Calculated properties

formula	space group	functional	remark	formation energy from the elements [eV per atom]
ordered Cd0.8Zn0.2Se0.2Te0.8	I-4m2, #119	r2SCAN+SOC	doubtful: it includes the strain energy of another functional's geometry	-0.58